Computed values

compound & space group & system & functional & remark & ΔE$_{f}$ [eV] \\
\hline
cubic Cs$_{2}$F$_{6}$GaRb & Fm-3m & neutral V$_{Rb}$ defect, pure-element reservoirs, 40-atom supercell & BLYP & doubtful: it includes the strain energy of another functional's geometry & 6.0 \\
trigonal C$_{2}$S$_{2}$Sc$_{3}$Y & P3m1 & neutral V$_{Sc}$ defect (site 3 of 3), pure-element reservoirs, 32-atom supercell & DFT-r2SCAN & - & 7.6 \\
orthorhombic As$_{6}$In$_{8}$PSb & Pmm2 & neutral V$_{In}$ defect (next to 2 As, 1 P and 1 Sb), pure-element reservoirs, 32-atom supercell & DFT-HSE06 & doubtful: it includes the strain energy of another functional's geometry & 3.3 \\
cubic Ag$_{3}$PSe$_{4}$ & P-43n & neutral O$_{i}$ defect, pure-element reservoirs, 32-atom supercell & vdW-DF2 & doubtful: it includes the strain energy of another functional's geometry & 0.8 \\
orthorhombic Ca$_{2}$O$_{4}$Ti & Fddd & neutral Ca$_{i}$ defect, pure-element reservoirs, 28-atom supercell & DFT-PBEsol & - & 2.9 \\
AuAg$_{5}$Te$_{8}$ & I$\bar{4}$ & neutral vacant Ag site (next to 4 Te), 28-atom cell, chemical potentials of the pure elements & DFT-PBEsol & - & 0.2 \\
monoclinic HfLi$_{2}$Na$_{2}$O$_{4}$ & C2/m & neutral V$_{Na}$ defect, pure-element reservoirs, 27-atom supercell & SevenNet-l3i5+D3(BJ) (machine-learned potential) & - & 3.8 \\
orthorhombic AgCNO & Cmcm & neutral V$_{N}$ defect, pure-element reservoirs, 32-atom supercell & rev-vdW-DF2 & doubtful: it includes the strain energy of another functional's geometry & -0.8 \\